Calculated properties

Within HISS, the (110) surface of Nb3Cr [Fm-3m] (6.7 Å film) is found to have a calculated E<sub>g</sub> of 0.00 eV.
Within DFT (PBEsol), Zr substituting for Nb in a sheet of NbTe3 (1 in 8) is found to have a DOS within ~0.4 eV of E<sub>F</sub> of 0.457 states/eV per atom.